DFT results

Formula	Symmetry	Functional	ΔH_mix relative to MgO (Fm-3m) and ZnO (Fm-3m) [meV per atom]
Mg3ZnO4	Pm-3m	MACE-MPA-0 (machine-learned potential)	-6.926